hexagonal Ce2Zn6Ge3 (P-62m)
functional: r2SCAN
L* value: 81
CIE a*: -1
b* (CIELAB color): 0.00
chroma (C*ab): 1

trigonal ScNb3In2C2 (P3m1)
functional: r2SCAN
L* value: 77
CIE a*: 0.00
b* (CIELAB color): 2
chroma (C*ab): 2

tetragonal Hf3Ge2 (P4/mbm)
functional: r2SCAN
L* value: 74
CIE a*: -1
b* (CIELAB color): 1
chroma (C*ab): 2

tetragonal BaAuGa2Ge (P4mm)
functional: r2SCAN
L* value: 79
CIE a*: 2
b* (CIELAB color): 4
chroma (C*ab): 5

YIrC (P42/mmc)
functional: r2SCAN
L* value: 76
CIE a*: -4
b* (CIELAB color): 7
chroma (C*ab): 8

rhombohedral YPd3Al9 (R32)
functional: r2SCAN
L* value: 76
CIE a*: 1
b* (CIELAB color): -4
chroma (C*ab): 4

tetragonal LiRh3Cd4 (I4/mmm)
functional: r2SCAN
L* value: 79
CIE a*: 2
b* (CIELAB color): 9
chroma (C*ab): 9

tetragonal TiWIr6 (P4/mmm)
functional: r2SCAN
L* value: 84
CIE a*: 0.00
b* (CIELAB color): -1
chroma (C*ab): 1

tetragonal Sc2NiIr3Si4 (P-4m2)
functional: r2SCAN
L* value: 75
CIE a*: 6
b* (CIELAB color): 5
chroma (C*ab): 8

hexagonal SnNb3O6 (P6_3/mcm)
functional: r2SCAN
L* value: 59
CIE a*: 1
b* (CIELAB color): -7
chroma (C*ab): 7

orthorhombic CaPd3Si2 (Imma)
functional: r2SCAN
L* value: 72
CIE a*: -5
b* (CIELAB color): -1
chroma (C*ab): 5

orthorhombic YSc3Rh (Pmmn)
functional: r2SCAN
L* value: 76
CIE a*: 0.00
b* (CIELAB color): 8
chroma (C*ab): 8